Simulation summary

[r2SCAN on r2SCAN+rVV10 geometries] OH-terminated α-cristobalite SiO2(101) bearing 4.9 single Si–OH groups per square nanometer, C atom (in C9H17N2O3Zr; bonded to 3 H and N; one of 3 alike) of the adsorbed product of the step O-Zr(C5H5)(NMe2)2* + O3 → O-Zr(C5H5)(NMe2)(NMeCH2-OOOH)* (earlier: ZrCp(NMe2)3 binds at O-H and loses NMe2 as HNMe2), coverage 0.61 per nm² (remark: the product may have lower forms): Bader effective charge of carbon in the ground state = 0.35 e, atoms-in-molecules (AIM) charge on C with the core vacancy present and its charge counted = -0.79 e, ΔN_Bader of the adsorbate (core-hole state minus ground state, overestimates charge transfer) = 0.11, max–min spread in initial-state C 1s chemical shifts among like atoms = 0.14 eV